DFT results

Compound & Case & Functional & Remark & Mean energy of the lowest majority-spin V d level in the conduction band (above the valence band edge) [eV] & Bottom of the lowest majority-spin V d level in the conduction band (above the valence band edge) [eV] & Top of the lowest majority-spin V d level in the conduction band (above the valence band edge) [eV] & Filling of the lowest majority-spin V d level in the conduction band [%] & Share on V of the lowest majority-spin V d level in the conduction band [%] \\
\hline
SiGe (F-43m) with V on 3.12% of the Si sites (7.3×10²⁰ cm⁻³) & ordered alloy, periodic array of neutral dopants, at the undoped r2SCAN lattice, no spin-orbit coupling & HSE06 on r²SCAN geometries & not checked against measurements & 1.29 & 1.29 & 1.29 & 0.0 & 55 \\